Calculated properties

cubic double perovskite MgO$_6$Sr$_2$Te; HSEsol; theoretical E$_g$^dir 4.204 eV
Al$_7$CaGeSr (P4mm, tetragonal); PBE; E$_{form}$ -0.23 eV per atom